LDA+SOC predicts that tetragonal Cu1 Fe1 Pb1 (space group P4/nmm, No. 129) has a density of states within about 0.2 eV of the Fermi level of 0.606 states/eV per atom, a largest spin moment on one atom of 2.241 μB and a largest orbital moment on one atom, in size of 0.066 μB.
rVV10 predicts that C8H18As2O4 (space group C2/m) (at 4 GPa) has a calculated smallest direct gap of 3.898 eV.
MACE-MPA-0+D3(BJ) (machine-learned potential) gives orthorhombic As1 La2 N1 (space group Imma, No. 74) a volume of 23.2 Å³ per atom.
PET-OMat-S (machine-learned potential) predicts that tetragonal Gd2 S2 Te1 (space group I4/mmm, No. 139) has a volume of 27.5 Å³ per atom.
optB86b-vdW gives orthorhombic Bi1 Sb3 Y4 (space group Cmmm, No. 65) a density of states within about 0.2 eV of the Fermi level of 0.138 states/eV per atom.
evGW@r2SCAN predicts that trigonal Cl6 Cs1 Hg1 In1 (space group P312, No. 149) has a calculated smallest direct gap of 6.122 eV.
rev-vdW-DF2 predicts that Pt6TeSe7 (space group Cm) has a density of states within about 0.4 eV of the Fermi level of 0.340 states/eV per atom.
DFT-HSE06 predicts that hexagonal O19 Ta7 Y1 (space group P$\bar{6}$c2, No. 188) ((0001) plane strained biaxially by +1%) has a calculated band gap of 4.79 eV.
DFT-PBEsol gives cubic Al1 Co1 Mn1 Pt1 (space group F$\bar{4}$3m, No. 216) (remark: without LO-TO splitting) a highest zone-center phonon frequency of 308 cm⁻¹.
DFT-r2SCAN predicts that trigonal O1 Zn1 (space group P3m1, No. 156) ((0001) plane strained biaxially by +3.6%) has a hole mass (harmonic mean over directions) of 0.547 m_e, a median energy of the optical transitions of 7.505 eV, an energy relative to the unstrained cell of 21.80 meV/atom and a mean in-plane stress, positive in tension of 8.015 GPa. When unstrained O1 Zn1 (P63mc) is measured, the hole mass is 0.59 m_e (overall value).
PET-OMat-S (machine-learned potential) predicts that monoclinic Mg6 S7 Se2 Te1 Zn4 (space group Pm, No. 6) has a shear modulus (Hill average) of 20.24 GPa, a Young's modulus (Hill average) of 53.81 GPa, a Poisson's ratio (Hill average) of 0.329, a longitudinal speed of sound in a polycrystal of 4.962 km/s, a transverse speed of sound in a polycrystal of 2.505 km/s and an elastic Debye temperature of 291.5 K.
r2SCAN+D3(BJ) predicts that gray As (space group R$\bar{3}$m, No. 166) ((0001) in-plane biaxial strain of +2.4%, no out-of-plane cell relaxation) has a lowest optical phonon at the zone centre (negative if imaginary) of 172.6 cm⁻¹.
GFN1-xTB (tight binding) predicts that trigonal Nb2 S1 Se3 (space group P3m1, No. 156) (remark: without LO-TO splitting) has a highest zone-center phonon frequency of 316 cm⁻¹.
DFT-PBEsol predicts that tetragonal In1 Nb2 Ni2 (space group P4/mbm, No. 127) has a calculated band gap of 0.00 eV.
revPBE0 gives AlS (space group P-3m1) a calculated smallest direct gap of 3.873 eV.
N12 predicts that orthorhombic Pt1 Ti3 (space group Cmcm, No. 63) has a formation energy of -0.44 eV per atom.